{"formula": "dissociative electron ionisation of an isolated Fe(C₄H₆)(CO) molecule into Fe(C₄H₆)⁺, neutral CO and 2 outgoing electrons", "case": "ligand: butadiene", "xc": "CCSD(T)//ωB97X-D3(BJ)", "remark": "not checked against measurements; some of this molecule's thresholds have a large triples correction", "thermochemical threshold energy at 0 K [eV]": 8.34}
{"formula": "the gas-phase dissociative electron attachment e⁻ + Hf(GeH3)(NMe2)3 → Hf(GeH3)(NMe2)2 + NMe2⁻", "xc": "r²SCAN-D4//ωB97X-D3(BJ)", "remark": "not checked against measurements", "thermochemical threshold energy at 0 K [eV]": 3.74}
{"formula": "gas-phase dissociative ionization e⁻ + Cu(nacnac)(PF3) → Cu(PF3)⁺ + nacnac + 2 e⁻", "case": "nacnac: N,N'-dimethyl-2,4-pentanediiminato", "xc": "r²SCAN-D4//ωB97X-D3(BJ)", "remark": "not checked against measurements", "thermochemical threshold energy at 0 K [eV]": 11.36}
{"formula": "gas-phase ion-pair formation e⁻ + Hf(vinyl)(NMe2)3 → Hf(NMe2)3⁺ + C2H3⁻ + e⁻", "xc": "PBE0-D3(BJ)//ωB97X-D3(BJ)", "remark": "not checked against measurements", "thermochemical threshold energy at 0 K [eV]": 8.48}